Calculations on orthorhombic CdMg2CaO4 (Cmmm) ((001) in-plane biaxial strain of +1.5%) with PBEsol+D3(BJ) yield a theoretical smallest valence-to-conduction band gap at the same k-point of 2.671 eV.

With GW (G₀W₀@r²SCAN), we obtain for monoclinic yttrium pyrogermanate (C2/m) ((001) in-plane biaxial strain of +1%) a theoretical smallest valence-to-conduction band gap at the same k-point of 6.392 eV.